Calculated properties

a free-standing (111) film of 5 cation layers cut from cubic P-43m HfO2 (with 2 × (O replaced by 2 F) on each face per 44 Å² cell) was studied in r²SCAN+rVV10 (remark: not checked against measurements), where its energy of the crystal that it was cut from relative to the bulk monoclinic (P21/c) phase equals 152.1 meV per cation.